orthorhombic Y₂GaSi₂ (Immm)
functional: HSE12s
lowest optical phonon at the zone centre (negative if imaginary): 115.7 cm⁻¹